We ran DFT (PBEsol) on orthorhombic bismuth(III) selenide(010) surface in Pnma (8.2 Å thick film) and found that its surface energy is 0.35 J/m².